DFT results

DFT (PBEsol) run on Ti6Al2N [P-3m1, No. 164] finished: lowest ω_opt(Γ) (< 0 if imaginary) = 105.5 cm-1
DFT (r2SCAN) run on KYLuF7 [Amm2, No. 38] finished: mean atomic volume = 16.5 A^3/atom
hybrid DFT (HSE06) run on strontium dialuminate (SrAl4O7) [C2/c, No. 15], +2% [010] uniaxial strain finished: computed min. direct gap = 5.395 eV [measured: SrAl4O7 (C2/c): optical gap 5.11 eV (powder, doped with 15% Dy3+, combustion synthesis, UV absorption)]
DFT (r2SCAN) run on ZrTa2Rh9 [P-3m1], -1% uniaxial strain along [11-20] finished: mean atomic volume = 14.6 A^3/atom
r2SCAN+D3(BJ) run on Zn6HfO8 [Fm-3m] finished: reciprocal of the direction-averaged inverse hole effective mass = 0.862 m_0
DFT (r2SCAN) run on AgBS2 [I-42d, No. 122], biaxially strained by -3% in the (001) plane, cell otherwise fixed finished: computed band gap = 2.14 eV
r2SCAN+D4 run on RbNaMg2As2 [P4mm, No. 99] finished: static k value = 12.7
DFT (r2SCAN) run on RbKPtH2 [R3m, No. 160] finished: static k value = 5.6
TM run on LuZn2In [Fm-3m, No. 225] finished: formation energy per atom = -0.24 eV/atom
HISS+SOC run on Ag2Ga2STe3 [C2, No. 5] finished: bulk modulus B = 51 GPa
hybrid DFT (HSE06) run on Sc3Se2S2 [C2/m, No. 12], biaxially strained by +2% in the (001) plane finished: computed band gap = 0.00 eV
hybrid DFT (HSE06) run on Al4SbAs3 [P21, No. 4] finished: lattice parameter a = 7.100 Å, b lattice parameter = 7.099 Å, unit cell dimension c = 7.100 Å, theoretical density = 4.217 g/cm3, average nearest-neighbor distance = 2.460 Å, β angle of the conventional unit cell = 90.13 °
hybrid DFT (HSE06) run on ZrTi2O6 [Cm], at 5 GPa finished: mean atomic volume = 11.2 A^3/atom
PET-MAD-S 1.6+D3(BJ) (machine-learned potential) run on Ca4N2HI [R-3m] finished: c44 = 35.53 GPa, ν_H = 0.194, longitudinal acoustic velocity (polycrystalline average) = 5.534 km/s, polycrystalline shear wave velocity = 3.410 km/s, elastic-constant Debye temperature T_D = 420.9 K
TM run on magnesium metavanadate (MgV2O6) [C2/m, No. 12], external pressure of 8 GPa finished: computed band gap = 2.52 eV
DFT (PBEsol) run on GaAl4Sb5 [I-4m2, No. 119] finished: formation energy per atom = -0.12 eV/atom
hybrid DFT (HSE06) run on LaMnSbO6 [P312], -3% biaxial strain in the (10-10) plane, other dimensions held finished: net spin moment = 0.33 μ_B/atom
DFT (r2SCAN) run on Be4SO3 [P-43m, No. 215] finished: effective mass of electrons = 0.46 m_0
HSE06+BSE run on SrK2S2 [P-3m1, No. 164] finished: refractive index at 589 nm including excitonic effects = 2.284
hybrid DFT (HSE06) run on Ta3WNi2 [Fmm2] finished: mean atomic volume = 15.0 A^3/atom
DFT (PBEsol) run on Sc5FeTe6 [P-31m] finished: near-Fermi-level density of states (DOS, window half-width ≈ 0.4 eV) = 0.779 states/eV per atom, spin polarisation in the vicinity of the Fermi level = -24.27 %, maximum spin magnetic moment on a single atom = 2.683 Bohr magnetons
DFT (r2SCAN) run on Ir2CoAl3 [P4/mmm, No. 123] finished: lattice parameter a = 2.954 Å, unit cell dimension c = 8.779 Å, theoretical density = 11.37 g/cm3, average nearest-neighbor distance = 2.531 Å
DFT (PBEsol) run on B2 rhodium aluminide [Pm-3m, No. 221], -1% [110] uniaxial strain finished: mean atomic volume = 13.1 A^3/atom
optPBE-vdW run on LaCuAs [P63/mmc, No. 194] (remark: without LO-TO splitting) finished: ω_max(Γ) = 224 cm-1